We ran DD-PBE0 on HSE06 geometries on a Ga(Al)-La(Al) pair in alpha-aluminum(III) oxide (R-3c, rhombohedral) (charge +1, spin 1/2, about C1 symmetry, nucleus: O with 2 Al at 1.89 to 1.94 Å, 1 Ga at 1.94 Å, 1 O at 2.13 Å and 1 La at 2.22 Å, 2.13 Å from the atom with the most spin) and found that its isotropic ¹⁷O hyperfine coupling a is -74.3 MHz, its axial ¹⁷O hyperfine coupling b (A∥ = a + 2b) is -52.8 MHz, its quadrupole coupling eQVzz/h of ¹⁷O is -4.36 MHz and its net spin on the atom (in its Voronoi cell) is 0.303 electrons.
We ran PBEsol on HSE06 geometries on a Hf(Zr)-Ti(Zr) pair in monoclinic zirconium(IV) oxide (charge -1, spin 1/2, about C1 symmetry, nucleus: O with 2 Zr at 2.04 to 2.06 Å and 1 Ti at 2.06 Å, 2.06 Å from the atom with the most spin) and found that its isotropic ¹⁷O hyperfine coupling a is 2.50 MHz, its axial ¹⁷O hyperfine coupling b (A∥ = a + 2b) is -1.03 MHz, its quadrupole coupling eQVzz/h of ¹⁷O is -0.66 MHz and its net spin on the atom (in its Voronoi cell) is 0.000 electrons.
When a Sc(Hf)-Sc(Hf) pair in m-hafnium(IV) oxide (charge -1, spin 1/2, about C1 symmetry, nucleus: O with 2 Hf at 2.02 to 2.11 Å and 1 Sc at 2.06 Å, 2.77 Å from the atom with the most spin) is calculated with HSE06 (remark: this charge is never the stable one), the isotropic ¹⁷O hyperfine coupling a is -5.64 MHz, the axial ¹⁷O hyperfine coupling b (A∥ = a + 2b) is -4.96 MHz, the quadrupole coupling eQVzz/h of ¹⁷O is 0.64 MHz, the field-gradient asymmetry η is 0.20, the net spin on the atom (in its Voronoi cell) is 0.027 electrons and the net s spin on the atom (in its PAW sphere) is 0.001 electrons.
When a Ga(Hf)-La(Hf) pair in hafnium zirconate (Pc, monoclinic) (polar orthorhombic phase, Hf and Zr in alternate (001) planes, charge -1, spin 1/2, about C1 symmetry, nucleus: O with 1 O at 2.09 Å, 1 Hf at 2.13 Å and 2 Zr at 2.15 to 2.24 Å, with the most spin) is calculated with r2SCAN on HSE06 geometries (remark: this charge is never the stable one; in a test radical the isotropic part was over 25% off the all-electron value), the isotropic ¹⁷O hyperfine coupling a is -104 MHz and the axial ¹⁷O hyperfine coupling b (A∥ = a + 2b) is -79.5 MHz.